Calculated properties

NbCl5/Si-terminated NbSi2(10-12) with an I precoverage of 5.2 nm⁻², 1.53 nm² cell by rev-vdW-DF2 (remark: this method missed its lab check on clean surfaces) → adsorption energy (negative values indicate binding) -0.78 eV
H2* on Rh(211) at an EtCp precoverage of 2.2 nm⁻², 1.78 nm² cell by optB88-vdW//rev-vdW-DF2 (remark: the same calculation in rev-vdW-DF2 missed its lab check on clean surfaces; it may split as it lands; the search may have missed a lower arrangement of the layer) → adsorption energy (negative values indicate binding) -0.14 eV
HCHO adsorbed on Ir(111) precovered with 2.9 PF3 per nm², 1.03 nm² cell by RPBE//rev-vdW-DF2 (remark: the same calculation in rev-vdW-DF2 missed its lab check on clean surfaces) → adsorption energy (negative values indicate binding) -0.24 eV
atomic I adsorbed on Si-terminated tetragonal MoSi2(112) precovered with 1.8 C6H6 per nm², 1.65 nm² cell by optB88-vdW//rev-vdW-DF2 (remark: the same calculation in rev-vdW-DF2 missed its lab check on clean surfaces; an adsorbed state may be short-lived) → adsorption energy (negative values indicate binding) -2.65 eV
CoCl2(ads) on (Co,Si)-terminated CoSi(100) with N(CH3)2(ads) already present at 3.4 nm⁻², 1.17 nm² cell by rev-vdW-DF2 (remark: this method missed its lab check on clean surfaces) → adsorption energy (negative values indicate binding) -3.38 eV, adsorption energy penalty vs. the clean surface (positive = weaker binding) 0.60 eV
InMe3 adsorbed on Si(111), with one F on each top Si atom, coverage 0.87 per nm², intact by r2SCAN+rVV10 (remark: not checked against measurements; an idealized termination) → E_ads (negative for stable adsorption) -0.36 eV
XeF2 adsorbed on fluorinated bixbyite Y2O3(111) with 3.1 bridging F per nm², coverage 0.52 per nm², intact by ωB97M-V//r2SCAN+rVV10 (remark: not checked against measurements; at best metastable, as a reacted form is lower in r2SCAN+rVV10) → E_ads (negative for stable adsorption) -0.78 eV
Al(CH3CH(CH2)CH3)I2 adsorbed on Al/Cu-terminated η2-CuAl(001) (axes b < c < a) by r2SCAN+rVV10//rev-vdW-DF2 (remark: the same calculation in rev-vdW-DF2 missed its lab check) → adsorption energy (negative values indicate binding) -2.58 eV, energy of formation from Al(s), CH4(g), HI(g) and H2(g) -1.73 eV
NiCp(NO) adsorbed on Ni-terminated δ-Ni2Si(100) (axes b < a < c) precovered with 22.9 Ni per nm², 1.05 nm² cell by optB88-vdW//rev-vdW-DF2 (remark: the same calculation in rev-vdW-DF2 missed its lab check on clean surfaces) → adsorption energy (negative values indicate binding) -3.73 eV
AlFI2 adsorbed on Al-terminated D023-ZrAl3(110) by rev-vdW-DF2 (remark: this method missed its lab check) → adsorption energy (negative values indicate binding) -2.62 eV, energy of formation from Al(s), HF(g), HI(g) and H2(g) -5.66 eV
atomic I adsorbed on Al-terminated θ-CuAl2(001) precovered with 3.4 CH3CH(CH2)CH3 per nm², 1.46 nm² cell by RPBE//rev-vdW-DF2 (remark: the same calculation in rev-vdW-DF2 missed its lab check on clean surfaces; the surface itself rearranges) → adsorption energy (negative values indicate binding) -1.95 eV, adsorption energy penalty vs. the clean surface (positive = weaker binding) 0.44 eV
ZrCl4 adsorbed on bare α-Al2O3(1-102), coverage 0.82 per nm², intact by HSE06-D3//r2SCAN+rVV10 (remark: not checked against measurements) → E_ads (negative for stable adsorption) -4.00 eV
SiCl4 adsorbed on Si-terminated IrSi(011) (axes b < a < c) precovered with 19.1 Ir per nm², 1.57 nm² cell by rev-vdW-DF2 (remark: this method missed its lab check on clean surfaces; the surface itself rearranges) → adsorption energy (negative values indicate binding) -0.65 eV
hydroxylated monoclinic HfO2(001) (7.6 bridging OH per nm²) with adsorbed GeH4, coverage 0.95 per nm², intact by HSE06-D3//r2SCAN+rVV10 (remark: not checked against measurements) → E_ads (negative for stable adsorption) -0.41 eV
SiCl3OH on Si-terminated tetragonal WSi2(112) with 12.9 preadsorbed O atoms per nm², 1.24 nm² cell by RPBE//rev-vdW-DF2 (remark: the same calculation in rev-vdW-DF2 missed its lab check on clean surfaces; the surface itself rearranges; it may split as it lands; may include a further rebuilding of the surface) → adsorption energy (negative values indicate binding) -0.03 eV
Hf(NEtMe)4 adsorbed on Ge(100)-(2×1), with one OH and one H on each dimer, and every OH on the same side of the row, coverage 0.39 per nm², intact by RPBE-D3//r2SCAN+rVV10 (remark: not checked against measurements; at best metastable, as a reacted form is lower in r2SCAN+rVV10) → E_ads (negative for stable adsorption) -1.05 eV